First-principles data

Compound; System; Theory; Remark; Shortest Cl-Al distance (adsorbate Cl, surface Al) [angstrom]; Longest Al-Cl bond length in the adsorbate [angstrom]
AlCl3 adsorbed on Al-terminated γ-TiAl(110) precovered with 4.4 N(CH3)2 per nm²; cell cross-section 1.37 nm^2; rev-vdW-DF2; "the surface itself rearranges; the layer rearranges into a higher form than its reference, and a lower one may exist"; 2.78; 2.18